Computed values

Ba2In2O5 [Ima2] (+2% uniaxial strain along [100], other dimensions held) was studied in WC (remark: doubtful), where its hole mass (harmonic mean over directions) equals 0.746 m_e.
orthorhombic perovskite lanthanum indate ([010] axis strained uniaxially by -0.75%) was studied in DFT-PBE, where its mean electron mass equals 0.48 m_e.
Within DFT-HSE06, 4H-ZnS [P63mc] (-1.5% biaxial strain in the (0001) plane) is found to have a calculated band gap of 3.2 eV. Experimentally, unstrained ZnS (4H, P63mc) has a band gap of 3.85 eV.
Within DFT-r2SCAN, HgMgF4 [#65] (-0.8% (100) biaxial strain) is found to have a calculated band gap of 2.7 eV.
Within DFT-PBEsol, CdAl3 [P-6m2] is found to have a bulk modulus of 75 GPa.
ZnAu3 [#221] (at the lattice parameters of Au3Cd) was studied in optB88-vdW (remark: without LO-TO splitting), where its top optical phonon equals 136 cm-1.
MoTaO4 [#14] was studied in MACE-MPA-0 (machine-learned potential) (remark: doubtful: it relaxed to a cell whose proportions differ from the given one's by over 8%; without LO-TO splitting), where its top optical phonon equals 813 cm-1.
Within r2SCAN+D3(BJ), PtSnSSe3 [#6] is found to have a lattice constant a of 5.698 Å, a lattice constant b of 3.734 Å, a lattice constant c of 6.437 Å, a density of 7.069 g/cm³, a mean distance to the nearest neighbour of 2.496 Å and a β of the conventional cell of 91.50 °.
PdPt2Ni [Pmmm] (-3.6% uniaxial strain along [010], other dimensions held) was studied in PET-OMat-S (machine-learned potential), where its energy relative to the unstrained cell equals 15.20 meV/atom and its uniaxial stress, positive in tension equals -9.709 GPa.
NaCl-type cesium bromide (-3% (001) biaxial strain) was studied in DFT-PBE, where its calculated smallest direct gap equals 4.371 eV. As measured, unstrained CsBr (CsCl type, Pm-3m) has a band gap of 7.3 eV (mostly low-temperature values).
zirconium nitride (ZrN) [#194] was studied in DFT-PBEsol (remark: doubtful), where its mean Fermi velocity equals 4.758 10⁵ m/s.
Within DFT-PBE, SnSiC2 [#156] (P3m1-ordered, unlike-pair fraction 25%) is found to have an energy of formation of 0.4 eV/atom.